DFT results

Calculations on BaPdF<sub>5</sub> (space group Immm, No. 71) (+0.5% biaxial strain in the (001) plane) with MACE-MPA-0 (machine-learned potential) yield a strain energy E<sub>s</sub> of 0.403 meV per atom and an avg. in-plane stress (+ = tension) of 0.642 GPa. With SevenNet-l3i5 (machine-learned potential), we obtain for SrLaZn2Si2 (space group P-3m1) (+0.75% biaxial strain in the (0001) plane) a strain energy E<sub>s</sub> of 0.952 meV per atom and an avg. in-plane stress (+ = tension) of 0.855 GPa. With DFT (PBEsol), we obtain for K4CdCl6 (space group R-3c) (+3% biaxial strain in the (0001) plane) a strain energy E<sub>s</sub> of 4.481 meV per atom and an avg. in-plane stress (+ = tension) of 0.915 GPa. With r2SCAN meta-GGA, we obtain for Cu2ZnO4 (space group I41/a) (+2.4% biaxial strain in the (001) plane) a strain energy E<sub>s</sub> of 8.454 meV per atom and an avg. in-plane stress (+ = tension) of 5.150 GPa. Calculations on In5Ga3As5Sb3 (space group R3m) (+1.2% biaxial strain in the (0001) plane) with r2SCAN meta-GGA yield a strain energy E<sub>s</sub> of 3.092 meV per atom and an avg. in-plane stress (+ = tension) of 1.353 GPa. Calculations on RbYS<sub>2</sub> (space group R-3m, No. 166) (+3.6% shear strain between [11-20] and [0001]) with DFT (PBEsol) yield a strain energy E<sub>s</sub> of 3.033 meV per atom and a shear stress σ<sub>s</sub> of 1.020 GPa. With MACE-MPA-0 (machine-learned potential), we obtain for MgHf<sub>4</sub>N<sub>5</sub> (space group I4/m, No. 87) (-0.75% uniaxial strain along [001]) a strain energy E<sub>s</sub> of 0.740 meV per atom and a uniaxial stress (tension positive) of -2.809 GPa. With EAM (force field), we obtain for Ti<sub>2</sub>FePd<sub>9</sub> (space group P4/mmm, No. 123) (+1.5% shear strain between [001] and [100]) a strain energy E<sub>s</sub> of 0.656 meV per atom and a shear stress σ<sub>s</sub> of 0.922 GPa. With PET-MAD-S 1.6 (machine-learned potential), we obtain for La<sub>2</sub>Fe<sub>2</sub>CoPtB<sub>4</sub> (space group C222, No. 21) (-0.75% uniaxial strain along [001]) a strain energy E<sub>s</sub> of 0.531 meV per atom and a uniaxial stress (tension positive) of -1.649 GPa. With MACE-MPA-0 (machine-learned potential), we obtain for HfMnCoPt (space group Pmmm, No. 47) (-0.5% biaxial strain in the (001) plane) a strain energy E<sub>s</sub> of 0.640 meV per atom and an avg. in-plane stress (+ = tension) of -1.394 GPa. Calculations on Sr2Pt6Si (space group C2/m) (+3% uniaxial strain along [100]) with MACE-MPA-0 (machine-learned potential) yield a strain energy E<sub>s</sub> of 6.551 meV per atom and a uniaxial stress (tension positive) of 3.608 GPa. With r2SCAN meta-GGA, we obtain for kesterite-type Cu<sub>2</sub>ZnSnS<sub>4</sub> (+2.4% biaxial strain in the (110) plane) a strain energy E<sub>s</sub> of 9.455 meV per atom and an avg. in-plane stress (+ = tension) of 3.210 GPa. Calculations on Pb<sub>6</sub>CdSTe<sub>6</sub> (space group R3m, No. 160) (+0.5% biaxial strain in the (0001) plane) with PET-MAD-S 1.6 (machine-learned potential) yield a strain energy E<sub>s</sub> of 0.324 meV per atom and an avg. in-plane stress (+ = tension) of 0.300 GPa. Calculations on Zr<sub>4</sub>NbCN<sub>4</sub> (space group R3m, No. 160) (+1.2% biaxial strain in the (0001) plane) with r2SCAN meta-GGA yield a strain energy E<sub>s</sub> of 5.305 meV per atom and an avg. in-plane stress (+ = tension) of 5.911 GPa. Calculations on alpha-NbPd<sub>3</sub> (+2.4% biaxial strain in the (001) plane, other dimensions held) with PET-MAD-S 1.6 (machine-learned potential) yield a strain energy E<sub>s</sub> of 20.99 meV per atom and an avg. in-plane stress (+ = tension) of 8.627 GPa. With MEAM (force field), we obtain for V<sub>5</sub>Co (space group Cmmm, No. 65) (+1.5% biaxial strain in the (001) plane) a strain energy E<sub>s</sub> of 4.134 meV per atom and an avg. in-plane stress (+ = tension) of 3.286 GPa.